First-principles data

Sc$_{2}$AlN$_{3}$ (space group C2/m, No. 12) by r²SCAN -> computed energy band gap 0.88 eV